Calculated properties

- polar orthorhombic (Pca21) ZrO2 with Ba on 6.25% of the cation sites and compensating vacancies on 3.12% of the O sites, clamped to the polar phase's (001) plane at 0% biaxial strain, in its own lowest orientation, one quasi-random Zr30Ba2O62 cell: HSE06 on r²SCAN+rVV10 geometries (remark: not checked against measurements) shift of the highest occupied level from its position in the polar Pca2_1 film, using anion alignment 0.00 eV, conduction band edge relative to that of the polar Pca21 film, with levels aligned at the anions 0.00 eV
- scandium-doped HfO₂, monoclinic P21/c polymorph, 6.25% cation-site substitution, 1.56% of O sites vacant as compensation, clamped to the polar phase's (111) plane at -2% biaxial strain, in its own lowest orientation, one quasi-random Hf30Sc2O63 cell: HSE06 on r²SCAN+rVV10 geometries (remark: not checked against measurements; the monoclinic phase is strongly distorted) shift of the highest occupied level from its position in the polar Pca2_1 film, using anion alignment -0.07 eV, conduction band edge relative to that of the polar Pca21 film, with levels aligned at the anions 0.32 eV
- tetragonal (P42/nmc) HfO2 with La on 12.5% of the cation sites and compensating vacancies on 3.12% of the O sites, clamped to the polar phase's (001) plane at +2% biaxial strain, in its own lowest orientation, one quasi-random Hf28La4O62 cell: HSE06 on r²SCAN+rVV10 geometries (remark: not checked against measurements; the polar phase is strongly distorted; the tetragonal cell is distorted, and is tetragonal only on average) shift of the highest occupied level from its position in the polar Pca2_1 film, using anion alignment -0.01 eV, conduction band edge relative to that of the polar Pca21 film, with levels aligned at the anions 0.30 eV
- La-doped antipolar orthorhombic Pbca ZrO₂ with 6.25% La on the cation sites and 1.56% charge-compensating O vacancies on the O sites, clamped to the polar phase's (001) plane at +1% biaxial strain, in its own lowest orientation, one quasi-random Zr30La2O63 cell: HSE06 on r²SCAN+rVV10 geometries (remark: not checked against measurements) shift of the highest occupied level from its position in the polar Pca2_1 film, using anion alignment -0.06 eV, conduction band edge relative to that of the polar Pca21 film, with levels aligned at the anions 0.13 eV
- Pca2₁ HfO₂ with 6.25% In on cation sites, compensated by vacancies on 1.56% of O sites, clamped to the polar phase's (001) plane at +2% biaxial strain, in its own lowest orientation, one quasi-random Hf30In2O63 cell: HSE06 on r²SCAN+rVV10 geometries (remark: not checked against measurements) shift of the highest occupied level from its position in the polar Pca2_1 film, using anion alignment -0.02 eV, conduction band edge relative to that of the polar Pca21 film, with levels aligned at the anions 0.02 eV